Calculated properties

Task: estimate the DFT-PBEsol result for a (110)-oriented surface of HfZr4Ag in P4/mmm, tetragonal (t_film = 4.4 Å).
Answer: surface energy γ 1.57 J/m^2

Task: estimate the SevenNet-l3i5 (machine-learned potential) result for a (11-20)-oriented surface of ScSb in P63/mmc, hexagonal (t_film = 10.2 Å).
Answer: surface energy γ 1.02 J/m^2

When bulk PbO2 (β, P42/mnm) is measured, the optical gap is 1.7 eV.
Q: What does HSEsol give for a (110)-oriented surface of plattnerite (PbO2) (t_film = 10.6 Å)?
A: The theoretical band-gap energy is 0.65 eV.

Task: estimate the SevenNet-l3i5 (machine-learned potential) result for ordered BeSe0.5Te0.5 in I-42d, tetragonal.
Answer: V/N 20.2 A^3/atom

Task: estimate the hybrid DFT (HSE06) result for the neutral Cl vacancy in TlCdSbCl6 in P312, trigonal (supercell of 27 atoms) (remark: doubtful).
Answer: theoretical width of the largest electronic gap close to E_F 1.899 eV

Task: estimate the DFT (r2SCAN) result for substitutional Ti on the Al site in CuAlCl4 in I-4, tetragonal (1 in every 5 substituted).
Answer: net spin magnetization integrated over the cell 1 μB and largest local spin magnetic moment μ_spin 0.849 μB

Q: What does Stillinger-Weber (force field) give for Cd2HgSSe2 in I-4m2?
A: The lowest zone-center optical phonon frequency (negative if imaginary) is 68.55 cm^-1.

Q: What does PET-OMat-S (machine-learned potential) give for Ti4IrCo in P4/mmm?
A: The bulk modulus K is 156 GPa.

Task: estimate the DFT (r2SCAN) result for Au8Sn in I4/mmm, tetragonal.
Answer: bulk modulus K 135 GPa

Q: What does hybrid DFT (HSE06) give for substitutional Si on the As site (site 1 of 7) in In3Al4As7 in Cm, monoclinic (1 in every 21 substituted)?
A: The theoretical width of the largest electronic gap close to E_F is 1.376 eV and the theoretical gap between the highest occupied and lowest unoccupied levels is 0.000 eV.

Task: estimate the DFT-PBEsol result for YCo2Ga2 in I4/mmm, tetragonal.
Answer: lowest zone-center optical phonon frequency (negative if imaginary) 111.4 cm^-1

Q: What does DFT-PBEsol give for Pt2AuTe3 in P-3m1, trigonal?
A: The E_form is -0.25 eV atom⁻¹.

Q: What does DFT-PBEsol give for a (010)-oriented surface of Hf6VZn5 in Cmmm, orthorhombic (t_film = 13.9 Å)?
A: The E_vac − E_F is 4.19 eV.

Task: estimate the DFT (r2SCAN) result for a (010)-oriented surface of ZnBi2O4 in C2/m, monoclinic (t_film = 5.1 Å).
Answer: E_vac − E_CBM 3.07 eV

Task: estimate the PET-OMat-S (machine-learned potential) result for a (10-10)-oriented surface of Mn3Sn in P63/mmc, hexagonal (t_film = 9.3 Å).
Answer: surface energy γ 1.16 J/m^2

Task: estimate the rVV10 result for a 2D slab of Hf4SSe6Te in Cm, monoclinic (2-layer).
Answer: theoretical band-gap energy 0.25 eV